Calculated properties

| Compound | Case | Theory | Remark | Result |
|---|---|---|---|---|
| GaP | nearest-neighbor V(Ga)–N(P) pair, charge -1, C3v symmetry, local vibrational mode: the highest of 2, 2-fold degenerate | PBEsol at r2SCAN's lattice | the cell may be too small | vibrational wavenumber in the harmonic approximation using a cell with 64 sites and a single k point 640 cm-1 |
| (110)-oriented silicon with hydrogen surface termination outside the reaction site | band of the Si-O stretch of OH bonded to Si (mixed with the bend of OH bonded to Si; motion of the slab's own bonds; one mode per cell) at the reacting site after the step H2O(g) → OH* + H* (at two bonded surface atoms (bare Si and bare Si)), cell area 1.3 nm² | rev-vdW-DF2 | the product may have lower forms | harmonic wavenumber 775 cm-1 |
| GaN | nearest-neighbor P(N)–As(N) pair, charge 0, C1 symmetry, local vibrational mode: the 3rd highest of 3, mainly a stretch of Ga-P, in a phonon gap | HSE06 at r2SCAN's lattice | its lab check passed, but had no case like this | harmonic wavenumber 474 cm-1 |
| amorphous SiO2 slab bearing 4.1 OH per square nanometer of surface | band of the bend of OH bonded to Si (mixed with the antisymmetric N-C stretch of CH3 bonded to N; rock of CH3 bonded to N; the higher in wavenumber of 2 such; 2 modes per cell) at the reacting site before the step O-H* + O-Hf(C5H5)(NMe2)2* → (O)2Hf(C5H5)(NMe2)* + HNMe2 (earlier: HfCp(NMe2)3 binds at O-H and loses NMe2 as HNMe2), cell area 1.5 nm² | r2SCAN+rVV10 | such values missed their lab check in r2SCAN+rVV10; one small patch, and a learned potential made the glass | intensity-weighted band center in the harmonic approximation 1144 cm-1 |